Simulation summary

| Formula | Space group | Theory | Result |
|---|---|---|---|
| Li4BN2(N3) | P4/mmm | r²SCAN | mass per unit volume 1.46 g/cm³; decomposition energy (negative if stable) 47 meV/atom; cohesion energy 4.26 eV per atom |
| RbNaAu | Pnma | r²SCAN | mass per unit volume 5.08 g/cm³; decomposition energy (negative if stable) 35 meV/atom; cohesion energy 1.97 eV per atom; total DOS at the Fermi energy 0.53 per eV per atom |
| AgSr2LiH6 | #123 | r²SCAN | mass per unit volume 4.14 g/cm³; decomposition energy (negative if stable) 67 meV/atom; cohesion energy 2.64 eV per atom |
| Ni2Ta2H3 | #8 | r²SCAN | mass per unit volume 12.36 g/cm³; decomposition energy (negative if stable) 56 meV/atom; cohesion energy 4.77 eV per atom; total DOS at the Fermi energy 0.39 per eV per atom |